{"compound": "low-density a-InGaZnO4 (ρ = 5.24 g/cm³)", "system": "O atom (bonded to 2 In and 2 Zn; 3.20 Å from the defect) at an O vacancy (charge +2; the missing O was bonded to 2 In and 1 Zn; nearest metals In at 2.0 Å, In at 2.1 Å, Zn at 2.3 Å, Ga at 3.1 Å and Zn at 3.2 Å)", "method": "r2SCAN meta-GGA", "remark": "such values missed their lab check; a learned potential made the glass; includes a lasting rearrangement of the glass; the sign means little, as η is near 1", "C_Q (e²qQ/h) of ¹⁷O [MHz]": -1.65, "electric field gradient asymmetry parameter": 0.96}